| Compound | Symmetry | Case | Method | Remark | Result | measured |
|---|---|---|---|---|---|---|
| Ga5PAs4 | Cm | - | HSE06@PBE | - | computed widest band gap in the vicinity of the Fermi level 1.483 eV; computed E_LUMO − E_HOMO 1.483 eV | GaP0.2As0.8 (alloy, F-43m): band gap = 1.67 eV (polycrystal, 1e+17 carriers per cm³, 300 K, direct, electroreflectance) |
| rock-salt LuS | Fm-3m | - | DFT (r2SCAN) | - | N(E) within ~0.4 eV of E_F 0.388 states/eV per atom | - |
| Li4PbSe2I2 | P4/mmm | Pb_I^× (8-fold site), 36-atom cell | DFT (PBE) | doubtful | maximum site-projected spin moment 0.477 Bohr magnetons | - |
| Al4As3N | Pm-3m | - | PW91 | doubtful | N(E) within ~0.4 eV of E_F 0.302 states/eV per atom | - |
| Ag2InSn | - | (010) slab, about 10 Å thick (on the ordered crystal's own axes), with Au for the outermost In | DFT (PBEsol) | - | average nearest-neighbor distance ⟨d_NN⟩ 2.775 Å; thickness between the outermost atoms 7.806 Å; substituent–host nearest-neighbor distance in the film 2.745 Å | - |
| In4AlGaAs6 | Cm | - | DFT (LDA) | doubtful: it includes the strain energy of another functional's geometry | ΔE_f -0.26 eV/atom | - |
| SnGe4Si7 | P1 | Si_i^×, 24-atom cell, from the pure elements | PET-OMAD-S (machine-learned potential) | - | formation energy E_f 3.07 eV | - |
| SbInSe2Te | R3m | V_Te^×, 35-atom cell, from the pure elements | DFT (LDA) | doubtful: it includes the strain energy of another functional's geometry | formation energy E_f 1.37 eV | - |
| GeSi2N4 | I-42d | V_Si^×, 28-atom cell, from the pure elements | DFT (PBE) | - | formation energy E_f 10.21 eV | - |
| CrB4 (0 1 0) | Pnnm | 5.4 Å film | DFT (LDA) | - | vacuum work function 6.05 eV | - |
| 1T-TiSe2 | - | - | PET-OMat-S (machine-learned potential) | doubtful: it includes the strain energy of another functional's geometry | ΔE_f -1.08 eV/atom | - |
| CdZn | P-6m2 | - | revPBE | - | N(E) within ~0.2 eV of E_F 0.305 states/eV per atom; mean Fermi speed 12.06 10⁵ m/s | - |
| δ-Al3Ni2 (0001) | - | 19.6 Å film | DFT (PBE) | - | N(E) within ~0.2 eV of E_F 0.266 states/eV per atom | - |
| LiF | - | - | DFT (r2SCAN) | - | low-frequency dielectric constant 8.3 | static permittivity = 9 (cubic) |
| In2AsBi | P4mm | - | DFT (r2SCAN) | - | N(E) within ~0.2 eV of E_F 0.220 states/eV per atom; mean Fermi speed 5.383 10⁵ m/s | - |
| HfSnS2Se2 | Pm | sheet, 2 layers | hybrid DFT (HSE06) | doubtful | CBM depth below vacuum 6.11 eV | - |